| Crystal | Symmetry | System | Method | Density of states within about 0.4 eV of the Fermi level [states/eV per atom] |
|---|---|---|---|---|
| Ca2CuO3 | Immm | - | optB88-vdW | 0.128 |
| Ba₂IrBiN | P4/mmm, tetragonal | Sb_Ir, 1 in 6 | r2SCAN meta-GGA | 0.379 |